- tetragonal copper dialuminide in I4/mcm, no. 140, vacancy-mediated palladium diffusion, on Al's site, paired with a vacancy of Al: DFT-r2SCAN (remark: not checked against measurements) solute–vacancy binding energy (positive = attractive) 0.13 eV
- cubic titanium nitride in Fm-3m, no. 225, vacancy-mediated cobalt diffusion, on N's site, paired with a vacancy of N: RPBE on r2SCAN geometries (remark: not checked against measurements) solute–vacancy binding energy (positive = attractive) 0.03 eV
- hexagonal vanadium aluminum carbide in P63/mmc, no. 194, vacancy-mediated cobalt diffusion, on Al's site, paired with a vacancy of Al: RPBE on r2SCAN geometries (remark: not checked against measurements) solute–vacancy binding energy (positive = attractive) -0.07 eV
- hexagonal tantalum nitride in P-6m2, no. 187, vacancy-mediated ruthenium diffusion, on N's site, paired with a vacancy of N: optB86b-vdW on r2SCAN geometries (remark: not checked against measurements; may not be converged with the cell's size) solute–vacancy binding energy (positive = attractive) 2.25 eV
- cubic nickel monoaluminide in Pm-3m, no. 221, vacancy-mediated iron diffusion, on Ni's site, paired with a vacancy of Ni: PBEsol on r2SCAN geometries (remark: not checked against measurements) solute–vacancy binding energy (positive = attractive) 0.03 eV
- tetragonal dititanium nitride in P42/mnm, no. 136, vacancy-mediated manganese diffusion, on Ti's site, paired with a vacancy of Ti: PBEsol on r2SCAN geometries (remark: not checked against measurements) solute–vacancy binding energy (positive = attractive) 0.30 eV
- hexagonal pentatitanium trisilicide in P63/mcm, no. 193, vacancy-mediated nickel diffusion, on Ti's site, paired with a vacancy of Ti: optB86b-vdW on r2SCAN geometries (remark: not checked against measurements; a lower electronic state may exist) solute–vacancy binding energy (positive = attractive) 0.07 eV
- cubic niobium carbide in Fm-3m, no. 225, vacancy-mediated aluminum diffusion, on Nb's site, paired with a vacancy of Nb: PBEsol on r2SCAN geometries (remark: not checked against measurements; the ideal crystal is unstable in this method) solute–vacancy binding energy (positive = attractive) -0.06 eV
- cubic scandium trialuminide in Pm-3m, no. 221, vacancy-mediated palladium diffusion, on Al's site, paired with a vacancy of Al: RPBE on r2SCAN geometries (remark: not checked against measurements) solute–vacancy binding energy (positive = attractive) -0.09 eV
- TiC in Fm-3m, Si migration by the vacancy mechanism, on Ti's site, paired with a vacancy of Ti: optB86b-vdW on r2SCAN geometries (remark: not checked against measurements) solute–vacancy binding energy (positive = attractive) 0.85 eV
- cubic zirconium nitride in Fm-3m, no. 225, vacancy-mediated platinum diffusion, on N's site, paired with a vacancy of N: DFT-r2SCAN (remark: not checked against measurements) solute–vacancy binding energy (positive = attractive) 0.03 eV
- tetragonal molybdenum disilicide in I4/mmm, no. 139, vacancy-mediated sodium diffusion, on Si's site, paired with a vacancy of Si: RPBE on r2SCAN geometries (remark: not checked against measurements; may not be converged with the cell's size) solute–vacancy binding energy (positive = attractive) 0.02 eV
- orthorhombic titanium disilicide in Fddd, no. 70, vacancy-mediated aluminum diffusion, on Si's site, paired with a vacancy of Si, axes a < b < c: RPBE on r2SCAN geometries (remark: not checked against measurements) solute–vacancy binding energy (positive = attractive) 0.04 eV
- tetragonal tungsten disilicide in I4/mmm, no. 139, vacancy-mediated indium diffusion, on Si's site, paired with a vacancy of Si: PBEsol on r2SCAN geometries (remark: not checked against measurements; may not be converged with the cell's size) solute–vacancy binding energy (positive = attractive) 0.22 eV
- trigonal diniobium nitride in P-31m, no. 162, vacancy-mediated silicon diffusion, on Nb's site, paired with a vacancy of Nb: DFT-r2SCAN (remark: not checked against measurements) solute–vacancy binding energy (positive = attractive) 0.95 eV
- hexagonal tantalum disilicide in P6222, no. 180, vacancy-mediated sodium diffusion, on Si's site, paired with a vacancy of Si: optB86b-vdW on r2SCAN geometries (remark: not checked against measurements) solute–vacancy binding energy (positive = attractive) 0.46 eV
- tetragonal dimolybdenum nitride in I41/amd, no. 141, vacancy-mediated manganese diffusion, on Mo's site, paired with a vacancy of Mo: DFT-r2SCAN (remark: not checked against measurements; the host's order may not be its lowest; the perfect host can distort, which makes this less sure; may not be converged with the cell's size) solute–vacancy binding energy (positive = attractive) -0.20 eV
- hexagonal Ti2AlN in P63/mmc, no. 194, vacancy-mediated silicon diffusion, on Al's site, paired with a vacancy of Al: DFT-r2SCAN (remark: not checked against measurements) solute–vacancy binding energy (positive = attractive) 0.17 eV
- tetragonal TiAlN2 in I41/amd, no. 141, nitrogen-vacancy-assisted migration of nitrogen-site nickel, an ordered alloy: RPBE on r2SCAN geometries (remark: not checked against measurements) solute–vacancy binding energy (positive = attractive) 0.86 eV
- cubic ruthenium aluminide in Pm-3m, no. 221, vacancy-mediated gold diffusion, on Ru's site, paired with a vacancy of Ru: PBEsol on r2SCAN geometries (remark: not checked against measurements) solute–vacancy binding energy (positive = attractive) 0.19 eV
- cubic tantalum carbide in Fm-3m, no. 225, vacancy-mediated silver diffusion, on C's site, paired with a vacancy of C: RPBE on r2SCAN geometries (remark: not checked against measurements) solute–vacancy binding energy (positive = attractive) 0.13 eV
- ZrB2 in P6/mmm, Cu migration by the vacancy mechanism, on Zr's site, paired with a vacancy of Zr: RPBE on r2SCAN geometries (remark: not checked against measurements; may not be converged with the cell's size) solute–vacancy binding energy (positive = attractive) -0.11 eV
- MoC in P-6m2, Cu migration by the vacancy mechanism, on Mo's site, paired with a vacancy of Mo: RPBE on r2SCAN geometries (remark: not checked against measurements) solute–vacancy binding energy (positive = attractive) 0.53 eV
- hexagonal Ta2AlC in P63/mmc, no. 194, vacancy-mediated copper diffusion, on Al's site, paired with a vacancy of Al: optB86b-vdW on r2SCAN geometries (remark: not checked against measurements) solute–vacancy binding energy (positive = attractive) -0.13 eV